DFT results

We ran r2SCAN on a complex of an In substitutional on Zn and a Li substitutional on Zn in wurtzite zinc(II) oxide (charge 0, atom: In with 4 O at 2.02 to 2.10 Å, part of the defect) and found that its ground-state q_Bader(In) is 1.80 e.

When an additional indium atom in the amorphous W₅₀Si₂₀N₃₀ matrix (largest interstitial voids as initial sites, relaxed, arithmetic mean over sites) is calculated with r2SCAN (remark: a learned potential made the glass), the Bader partial charge of indium at the transition state of the lowest-activation-energy hop is 0.57 e, the volume of the Bader basin of In at the easiest hop's saddle is 16.9 Å3, the local magnetic moment of In at the transition state of the lowest-barrier jump is 0 μ_B and the closest-atom distance from In at the transition state of the lowest-barrier diffusion hop is 2.40 Å.

When In diffusing by the vacancy mechanism in molybdenum monocarbide (No. 187) (C-site substitutional–vacancy pair, vacancy also on the C site) is calculated with r2SCAN, the Q_B(In, TS) from Bader charge analysis is 0.24 e, the In magnetic moment at the saddle point is 0 μ_B, the relaxation volume ΔV_rel at the transition state is 19.1 Å3, the minimum In-C distance at the transition state is 2.13 Å and the minimum In-Mo distance at the transition state is 2.36 Å.

When an additional indium atom in the amorphous HfO₂ matrix (total cell charge +1, mean over cells of the lowest-energy site) is calculated with r2SCAN (remark: a learned potential made the glass), the Bader charge of In is 0.86 e and the M_tot is 0.0 μ_B.

We ran r2SCAN on In diffusing by the vacancy mechanism in tantalum monocarbide (No. 225) (C-site substitutional–vacancy pair, vacancy also on the C site) and found that its Bader charge of In in the lowest-energy configuration is -0.57 e, its In magnetic moment in the lowest-energy configuration is 0 μ_B, its relaxation volume Ω_rel of the lowest-energy state is 15.0 Å3, its closest In-Ta contact in the lowest-energy structure is 2.51 Å and its closest In-C contact in the lowest-energy structure is 3.10 Å.

When a complex of a Mg substitutional on In and a Se substitutional on P in ZB indium(III) phosphide (charge 0, atom: In with 3 P at 2.54 Å and 1 Se at 2.70 Å, 2.7 Å from the defect) is calculated with r2SCAN, the ground-state q_Bader(In) is 0.85 e and the change in In Bader charge relative to the perfect crystal is 0.03 e.

When one extra In atom in titanium disilicide (No. 70) (Si-site kick-out, with the displaced Si kept in the cell) is calculated with r2SCAN, the Bader charge on In is -0.04 e, the In magnetic moment is 0 μ_B, the relaxation volume is 28.2 Å3, the nearest In–Si separation is 2.63 Å and the nearest In–Ti separation is 2.70 Å.

When a complex of a Be substitutional on Ga and a Te substitutional on As in CuAu-I ordered InGaAs₂ (In and Ga in alternate (001) planes (the real alloy is mostly random), charge 0, atom: In with 3 As at 2.60 to 2.61 Å and 1 Te at 2.84 Å, 2.8 Å from the defect) is calculated with r2SCAN, the ground-state q_Bader(In) is 0.70 e and the change in In Bader charge relative to the perfect crystal is -0.01 e.

We ran r2SCAN on r2SCAN+rVV10 geometries on an In atom (in C2H6InO; bonded to O and C, and to 2 O of the surface) of the adsorbed product of the step O-InMe2* + H2O2 → O-InMe(OMe)* + H2O (earlier: InMe3 binds at O-H and loses Me as CH4) on bixbyite (Ia-3) In₂O₃ with a hydroxylated (111) face carrying bridging OH at an areal density of 3.4 nm⁻² (coverage 0.56 × 10¹⁴ cm⁻²) (remark: the product may have lower forms) and found that its ground-state partial charge on In from Bader analysis is 1.60 e, its atoms-in-molecules (AIM) charge on In with the core vacancy present and its charge counted is 2.02 e and its increase in the adsorbate's Bader electron population with the core hole (an overestimate of the charge transfer) is 0.28.

When As on Ge's site next to In on Ge's site in diamond-cubic Ge (Fd-3m) (at the measured lattice, charge 0, atom: In with 3 Ge at 2.55 to 2.56 Å and 1 As at 2.62 Å, part of the defect) is calculated with r2SCAN, the ground-state q_Bader(In) is 0.47 e.

We ran r2SCAN on a complex of an In substitutional on Hf and a Mg substitutional on Hf in m-hafnium dioxide (charge -1, atom: In with 6 O at 2.09 to 2.32 Å, part of the defect) and found that its ground-state q_Bader(In) is 1.97 e.

When an additional indium atom in the amorphous Pd₈₀Si₂₀ matrix (largest interstitial voids as initial sites, relaxed, arithmetic mean over sites) is calculated with r2SCAN (remark: a learned potential made the glass), the Bader charge of In at rest is 0.81 e, the QTAIM atomic volume of In at the equilibrium position is 14.5 Å3, the m_In at the local minimum is 0 μ_B and the d_NN of In at its relaxed site is 2.59 Å.